Simulation summary

[r2SCAN meta-GGA] europium thiosilicate (P2_1/m): average Eu Bader charge = 1.53 e, average Si Bader charge = 2.70 e, average S Bader charge = -1.44 e
[r2SCAN+rVV10] Tl2ZrI2Br4 (C2/m): average Tl Bader charge = 0.71 e, average Zr Bader charge = 2.20 e, average I Bader charge = -0.55 e, average Br Bader charge = -0.63 e
[r2SCAN meta-GGA] Ba3Pt7Al2 (R-3m): average Ba Bader charge = 1.26 e, average Pt Bader charge = -1.13 e, average Al Bader charge = 2.07 e
[r2SCAN+U] BiCrTiO6 (P4_2nm): average Bi Bader charge = 2.64 e, average Cr Bader charge = 1.95 e, average Ti Bader charge = 2.43 e, average O Bader charge = -1.17 e